BiMg2O6P [Cmcm] was studied in HSEsol, where its calculated smallest valence-to-conduction band separation at the same k-point equals 5.04 eV and its crystal density equals 5.30 g cm⁻³. NbCo5Ba6O17 [R3m] was studied in r2SCAN+U (remark: the magnetic order is undecided), where its site magnetic moment (max.) equals 2.88 μ_B, its spontaneous magnetization equals 0.29 T and its min(E_non-FM) − EFM equals 0.0 meV per magnetic atom. Within r2SCAN+rVV10, Tl5RbS3 [Cm] is found to have an E_form of -0.6 eV/atom. PdK2Br2Cl2 [Cmmm] was studied in r2SCAN+rVV10, where its crystal density equals 3.30 g cm⁻³, its E_compound − E_competing phases equals -2 meV atom⁻¹ and its cohesion energy equals 3.19 eV/atom. ScCuP2Se6 [P-31c] was studied in r2SCAN+rVV10, where its E_form equals -0.6 eV/atom. Cs2RaSrI6 [P21/c] was studied in HSE06, where its calculated smallest valence-to-conduction band separation at the same k-point equals 4.97 eV. Within HSE06, AgLu17Sr6O32 [Pm] is found to have a crystal density of 8.86 g cm⁻³ and an E_compound − E_competing phases of 36 meV atom⁻¹. K3PaSe4 [Cmcm] was studied in r2SCAN+rVV10, where its crystal density equals 4.37 g cm⁻³, its E_compound − E_competing phases equals 131 meV atom⁻¹ and its cohesion energy equals 4.04 eV/atom. Within LDA, SrB2C6 [P6/mmm] is found to have a magnetic moment per atom of 0.0 μ_B/atom. Within r2SCAN, CaCu2In [Fm-3m] is found to have a crystal density of 6.40 g cm⁻³, an E_compound − E_competing phases of 164 meV atom⁻¹, a cohesion energy of 3.21 eV/atom and an electronic DOS g(EF) of 0.43 per eV per atom. Within LDA, Ti3Pt3ZnSb2 [P3m1] (compare: mixture) is found to have a LDA equilibrium volume of 18.42 Å³ per atom and a LDA formation energy of -0.710 eV/atom. Within an optimally tuned hybrid (PBE-based), ZnNaSb [P63/mmc] is found to have a tuned fraction of short-range exact exchange of 26.6 % and a Wannier function spread (tuning orbital) of 4.48 Å².